First-principles data

Q: What does r2SCAN+rVV10 give for Mo(C6H6)2 adsorbed on the α-cristobalite SiO2 (101) surface (4.9 single silanols nm⁻²) (adsorbed as the whole molecule, 0.61 per square nanometre)?
A: The shortest nonbonded distance from adsorbate Mo to surface H is 2.80 Å and the largest change in Mo-C bond length on adsorption is 0.039 Å.